1. otherwise H-passivated Si(001)-(2×1) surface, band of the Ge-B stretch of BH2 bonded to Ge and Si (mixed with the bend of SiH bonded to B and two Si; one mode per cell) at the reacting site after the step BH3(g) → BH2* + H* (at the two atoms of one dimer (bare Si and bare Ge)), slab model with a cell area of 2.4 nm²: GGA-PBEsol (remark: the product may have lower forms) harmonic wavenumber 518 cm-1